Compound & Space group & Case & Theory & Remark & Result \\
\hline
Co2NbSi & Fm-3m & - & PBEsol+SOC & - & mean density of states in a window of roughly ±0.2 eV centred on E_F 1.144 states/eV per atom; max. atomic spin moment m_s 0.805 Bohr magnetons; magnitude of the largest atomic orbital magnetic moment 0.041 Bohr magnetons \\
InBaSiF & P4/nmm & - & hybrid DFT (HSE06) & - & mean density of states in a window of roughly ±0.2 eV centred on E_F 0.071 states/eV per atom \\
TaMoTiC3 & P3m1 & under uniaxial strain of -3% in the [0001] direction & DFT-LDA & - & mean density of states in a window of roughly ±0.2 eV centred on E_F 0.406 states/eV per atom \\
Cu2Fe3Ir3 & Cmmm & - & DFT (r2SCAN) & - & mean density of states in a window of roughly ±0.2 eV centred on E_F 0.650 states/eV per atom; spin polarisation in the vicinity of the Fermi level -12.76 %; max. atomic spin moment m_s 3.215 Bohr magnetons \\
ordered Cu3Si0.5Ge0.5 & Pmm2 & - & DFT (PBEsol) & - & mean density of states in a window of roughly ±0.2 eV centred on E_F 0.270 states/eV per atom \\
Ba2CuPd3Zn4 & C222 & +2% uniaxial strain along [100] & DFT (r2SCAN) & - & mean density of states in a window of roughly ±0.2 eV centred on E_F 0.406 states/eV per atom; elastic strain energy 0.899 meV per atom; σ_uniaxial (tensile > 0) 0.726 GPa \\
YZr8 & P6/mmm & on the lattice of ScZr8 & DFT (PBEsol) & - & mean density of states in a window of roughly ±0.2 eV centred on E_F 0.753 states/eV per atom \\
Ag4Cu4Co & I4/mmm & - & hybrid DFT (HSE06) & not the ground state & mean density of states in a window of roughly ±0.2 eV centred on E_F 0.230 states/eV per atom; spin polarisation in the vicinity of the Fermi level -6.59 %; max. atomic spin moment m_s 2.043 Bohr magnetons \\